Simulation summary

| crystal | symmetry | case | functional | remark | work function Φ [eV] |
|---|---|---|---|---|---|
| Pd3AsSe | C2/m | (001) surface, 12.8 Å film | HSE03 | - | 4.91 |
| intermetallic MnCo$_5$ | P4/mmm | (101) slab, 11.9 Å thick | TASK | doubtful | 3.96 |
| intermetallic YbPb$_3$ | Pm$\bar{3}$m | (111) slab, 8.3 Å thick | BLYP | - | 3.37 |
| Zr2VMnGe2 | P-4m2 | (001) surface, 21.2 Å film | DFT (LDA) | - | 3.40 |
| intermetallic La$_2$Pt$_6$Zn | - | (0001) slab, about 12 Å thick, orientation given in the ordered crystal's axes, with nickel in place of the outermost platinum | mBEEF | - | 4.38 |
| intermetallic Sr$_3$Au$_2$Sn | P4/mmm | (110) slab, 5.4 Å thick | DFT-PBEsol | - | 2.45 |
| intermetallic Ti$_4$Mo | I4/m | (100) slab, 3.6 Å thick | DFT-r2SCAN | - | 3.63 |
| NbPd | C2/m | (100) surface, 9.1 Å film | DFT-r2SCAN | - | 4.35 |